{"compound": "monoclinic Mg₃Al₂N₄", "space_group": "C2/c, monoclinic", "method": "DFT (PBE)", "shortest Al nearest-neighbour distance [Å]": 1.873, "distance from aluminum to the furthest atom in its first coordination sphere [Å]": 1.941}
{"compound": "monoclinic CaHfMn₄Si₄", "space_group": "C2/m, monoclinic", "method": "PET-OMat-S (machine-learned potential)", "remark": "without LO-TO splitting", "ω_max(Γ) [cm^-1]": 443}